[RPBE] hcp Ru Σ7 (0001) twist grain boundary containing Si, one solute atom per 1.33 nm² (remark: the same calculation in r2SCAN missed its lab check): min E_seg vs. substitutional solute in bulk Ru (E_seg < 0: segregation favored) = -0.60 eV
[r2SCAN with HSE06 band edges] GeSi3 in P-4m2, Er on Si's site, an ordered alloy, on the 2g site with 2 Si + 2 Ge neighbours at a mean 2.38 Å, with chemical potentials relative to the elements of 0 eV for Er and 0 eV for Si (remark: the guest's 4f shell is frozen; not checked against measurements): energy of formation for net charge +1 with the electron chemical potential at the VBM = 1.91 eV, energy of formation for net charge 0 with the electron chemical potential at the VBM = 2.21 eV, energy of formation for net charge -1 with the electron chemical potential at the VBM = 2.65 eV
[rev-vdW-DF2//r2SCAN+rVV10] α-cristobalite SiO2(101) surface with a single-silanol density of 4.9 nm⁻², reaction O-Hf(NEtMe)3* + N2H4 → O-Hf(NEtMe)2(NHNH2)* + HNEtMe (co-reactant's ligand exchange; following O-H* + Hf(NEtMe)4 → O-Hf(NEtMe)3* + HNEtMe; the grafted Hf is bonded to one O and one OH of the surface), 1.63 nm² cell (remark: not checked against measurements; includes a rearrangement after desorption; other bonds change too): energy needed to release the adsorbed product into the gas phase = -0.06 eV
[transition-state theory with Eckart tunneling on PW6B95-D3(BJ)//ωB97X-D3(BJ)] gas-phase ligand-exchange reaction SiCl(CH3)3 + BH3 → SiH(CH3)3 + BH2Cl (remark: not checked against measurements): log10 k_HPL at 100 °C (k in cm³/molecule/s) = -19.2, log10 k_HPL at 200 °C (k in cm³/molecule/s) = -18.0, log10 k_HPL at 300 °C (k in cm³/molecule/s) = -17.2, log10 k_HPL at 400 °C (k in cm³/molecule/s) = -16.6
[rev-vdW-DF2//r2SCAN+rVV10] a-Si3N4 with 4.3 NH2/nm² and 4.3 NH/nm², (benzene)(1,3-cyclohexadiene)ruthenium adsorbed on a full inhibitor layer of acetylacetone (enol) (bound by Hacac + NH2* → C5H7O2* + NH3; 3.4 per nm²), less one molecule per cell,, 1.16 nm² cell (remark: not checked against measurements; one patch of a glass that a learned potential made; the slab has a lower form): energy change on adsorption of the intact molecule (negative if bound) = -0.55 eV
[TASK] interstitial H near the a-Al2O3/a-In3GaZn2O8 interface, 3.2 Å into the amorphous Al2O3 from interface 1, bonded to 1 O at charge +1, bonded to 3 Al at charge -1 (remark: one site in one model; a metastable level in HSE06; the same calculation in HSE06 missed its lab check): E_t − E_v (0/-1), a-In3GaZn2O8 = 1.35 eV
[transition-state theory on r2SCAN+rVV10 (no better than guessing on published processes)] bare Ru(0001) versus methylated amorphous SiO2 (a model of SiOCH), with 2.8 Si-CH3 and 1.4 OH per nm², initial uptake of (benzene)(1,3-cyclohexadiene)ruthenium after the inhibitor acetylacetone (enol) (100 Pa; a full layer wherever it stays), precursor at 10 Pa (remark: this method missed its lab check on sticking probabilities; first steps on ideal surfaces, not a film's selectivity; one patch of a glass that a learned potential made; the limits are for a further step that takes 1 s or no time; the slab may have a lower form; this approach missed its lab check on selectivity; uptake on Ru(0001) may be too high; uptake on SiOCH may be too low): lower estimate of log10 of the relative uptake rate, Ru(0001) vs. SiOCH, at T = 150 °C = 2.1, lower estimate of log10 of the relative uptake rate, Ru(0001) vs. SiOCH, at T = 250 °C = 1.9, lower estimate of log10 of the relative uptake rate, Ru(0001) vs. SiOCH, at T = 350 °C = 1.8, upper bound of log_10(r_Ru(0001)/r_SiOCH), r = uptake rate, at 150 °C = 4.6, upper bound of log_10(r_Ru(0001)/r_SiOCH), r = uptake rate, at 250 °C = 6.4, upper bound of log_10(r_Ru(0001)/r_SiOCH), r = uptake rate, at 350 °C = 7.8
[DFT (LDA)] zirconium-doped wurtzite AlN (6.25% of the cation sites) with 2.08% compensating cation vacancies, (0001) film at -2% biaxial strain, one quasi-random Al44Zr3N48 cell, single domain (remark: the same calculation in r2SCAN+rVV10 missed its lab check): piezoelectric strain coefficient d33,f of a clamped thin film, normal to the film plane = 6.37 pm/V
[rev-vdW-DF2] CH3CH2C(O)CCHCCHCH adsorbate on Mo(110): shortest adsorbate-to-substrate C–Mo bond distance = 2.14 Å, shortest adsorbate-to-substrate O–Mo bond distance = 2.13 Å, longest carbon-carbon bond length in the adsorbate = 1.54 Å, C–O bond length in the adsorbate = 1.40 Å
[PBE0-D3(BJ)//ωB97X-D3(BJ)] gaseous MoOCl3⁻, triplet, anion of: trichlorooxomolybdenum (remark: the singlet is spin-contaminated, so the true gap is probably about twice this): ΔE_elec(singlet − triplet) = 0.28 eV
[scalar-relativistic r2SCAN] free pair of neutral boron and neon atoms, lowest electronic state found, relative to the separate atoms (remark: not checked against measurements): interaction energy at a separation of 2 Å = 0.404 eV, interaction energy at a separation of 2.2 Å = 0.198 eV, interaction energy at a separation of 2.4 Å = 0.089 eV, interaction energy at a separation of 2.6 Å = 0.034 eV
[rev-vdW-DF2//r2SCAN+rVV10] clean Si(001)-2×1, calculated in a cell of four dimers, reaction Ge2H6(g) → GeH3* + GeH3* (dissociative adsorption; the two halves go to facing atoms of two dimer rows) at whichever two nearby dimer atoms give the lowest path (bare Si and bare Si), 1.18 nm² cell (remark: r2SCAN+rVV10 missed its lab check on barriers; a spin crossing wasn't calculated; a state with two lone dangling bonds may have a lower, spin-polarized form; its electronic state is in doubt): reverse barrier = 1.74 eV
[CCSD(T)//ωB97X-D3(BJ)] ion-pair production in the gas phase (e + Mo(CO)2 → CO⁺ + Mo(CO)⁻ + e) (remark: not checked against measurements; a ground state's spin is unsure): thermochemical reaction threshold ΔE(0 K) = 14.71 eV
[ωB97M-V//ωB97X-D3(BJ)] the gas-phase dissociative electron attachment e⁻ + P2H4 → PH2PH + H⁻, parent molecule: diphosphane (remark: not checked against measurements): thermochemical reaction threshold ΔE(0 K) = 2.58 eV
[DFT-r2SCAN] amorphous In-Ga-Zn-O (In:Ga:Zn = 3:1:2), Zn atom (bonded to 4 O; 2.28 Å from the defect) at interstitial H (charge -1; as a hydroxyl; nearest metals Zn at 2.3 Å, Ga at 2.4 Å, Zn at 2.7 Å, In at 2.8 Å and Ga at 2.8 Å) (remark: not checked against measurements; a learned potential made the glass; it may ionize in a larger cell; metals trap two of the electrons, and in HSE06 such forms are almost never as stable as charge +1; includes a lasting rearrangement of the glass; without the cell's charged background, about 0.2 eV higher per unit of positive charge; with the core hole its sign may differ): initial-state zinc 1s core-electron binding energy minus its mean value in the film without defects = 0.33 eV, initial-state contribution to the Zn 1s binding energy shift, referenced to the same atom with no defect present = 0.37 eV
[DFT (LDA)] wurtzite GaN containing 16.7 at.% boron relative to total cations, (0001) film at -3% biaxial strain, one quasi-random Ga40B8N48 cell, single domain (remark: not checked against measurements): elastic tensor component C11 = 473 GPa, elastic tensor component C12 = 197 GPa, elastic tensor component C13 = 119 GPa, elastic tensor component C33 = 468 GPa, elastic tensor component C44 = 104 GPa